WMoAl<sub>10</sub> (P312), uniaxial strain ∥ [1-100]: -1%; PET-MAD-S 1.6 (machine-learned potential); volume 15.0 Å³ per atom
Ni5CuSn6 (P-3m1); PET-OMat-S (machine-learned potential); volume 17.7 Å³ per atom
Ga4TeSe2S (P3m1), -4.5% biaxial strain in the (0001) plane, other dimensions held; PBE+D3(BJ) (remark: doubtful: the gap is so narrow that the bands may be crossed or inverted); calculated band gap 0.11 eV
BaSrZrTiO<sub>6</sub> (P4<sub>2</sub>/m); LAK (remark: doubtful: it includes the strain energy of another functional's geometry); formation energy -3.54 eV per atom
Mo<sub>3</sub>Ni (Pm-3m), with the lattice vectors of Fe<sub>3</sub>Ni; MACE-MPA-0 (machine-learned potential); bulk modulus 602 GPa
B1 ScS, +2% (001) biaxial strain; MACE-MPA-0 (machine-learned potential); lowest optical phonon at the zone centre (negative if imaginary) 234.8 cm⁻¹
Fe<sub>7</sub>CoNi<sub>6</sub> (P4/mmm), uniaxial strain ∥ [001]: +1.2%; PBEsol; lattice constant a 2.452 Å; lattice constant c 25.03 Å; density 8.848 g/cm³; mean distance to the nearest neighbour 2.452 Å; shortest distance from Co to its first shell of neighbours 2.452 Å; longest distance from Co to its first shell of neighbours 2.486 Å
TiNbSi<sub>4</sub> (F222); PBE; density of states within about 0.2 eV of the Fermi level 0.252 states/eV per atom